At the HSE06+D3 level, Cl2Hf in #42 shows a density of 6.558 g/cm³, a mean distance to the nearest neighbour of 2.558 Å, a lattice constant a of 3.308 Å, a lattice constant b of 13.35 Å, a lattice constant c of 5.719 Å and a mean distance from the Hf site to its 6 nearest neighbours of 2.559 Å.

At the WC level, AgCu2Ni3Sn2 in #160 shows a density of states within about 0.2 eV of the Fermi level of 0.479 states/eV per atom.

According to r2SCAN+rVV10, CCrGaZr in #156 has a density of states within about 0.4 eV of the Fermi level of 0.371 states/eV per atom, a spin polarisation near the Fermi level of 19.72 % and a largest spin moment on one atom of 2.038 μB.

At the r2SCAN meta-GGA level, FeMn6Pt2 in #12 (remark: not the ground state) shows a mean distance from the Mn site to its 12 nearest neighbours of 2.766 Å.

According to MACE-MPA-0 (machine-learned potential), Pb2CdSnSe2S2 in Pm (-1.6% biaxial strain in the (100) plane) has a volume of 25.9 Å³ per atom.

At the DFT (PBEsol) level, Mg3SnY4 in #166 (ε = -2.4% along [11-20], all other strain components zero) shows a density of states within about 0.2 eV of the Fermi level of 0.771 states/eV per atom, an energy relative to the unstrained cell of 5.123 meV/atom and a uniaxial stress, positive in tension of -2.677 GPa.

At the r2SCAN+D3(BJ) level, Hf2TiSe6 in R-3 shows a calculated band gap of 0.32 eV.

At the rev-vdW-DF2 level, CuMgO2 in #107 (remark: without LO-TO splitting) shows a highest zone-center phonon of 674 cm⁻¹.